DFT results

wurtzite gallium nitride [P6_3mc, #186], Cd_Ga–As_N center, charge 0, spin 1/2, about Cs symmetry, nucleus: Ga with 3 N at 1.92 to 1.94 Å and 1 As at 2.28 Å, 2.28 Å from the atom with the most spin
functional: PBEsol on HSE06 geometries
remark: the isotropic part lacks core polarization
⁶⁹Ga isotropic hyperfine coupling: -31.2 MHz
⁶⁹Ga anisotropic hyperfine parameter b (A∥ = a + 2b): 2.00 MHz